DFT results

Crystal & System & Method & Remark & Core-level Nb 3d5/2 binding-energy shift (relative to Nb bonded to 5 Cl in gaseous NbCl5, after adding the adsorbate-free surface's work function) [eV] & Initial-state part of the Nb 3d5/2 shift (relative to Nb bonded to 5 Cl in gaseous NbCl5, after adding the adsorbate-free surface's work function) [eV] & Final-state (screening) part of the Nb 3d5/2 shift (relative to Nb bonded to 5 Cl in gaseous NbCl5, after adding the adsorbate-free surface's work function) [eV] \\
\hline
bare NiSi (010) substrate (Pnma axes, b < a, c) & Nb atom (in Cl3Nb; bonded to 3 Cl, and to 4 Si and 4 Ni of the surface) of reacted NbCl5 (split into Cl3Nb (on Ni and Si), Cl (on Si) and Cl (on Ni and Si)), coverage = 0.89/nm2 & r²SCAN ΔSCF on r²SCAN+rVV10 geometries & not checked against measurements; the thin slab distorts; the surface is metastable, as it has a lower form; other products may be lower; less sure for a transition metal in a compound & -6.42 & -3.09 & -3.33 \\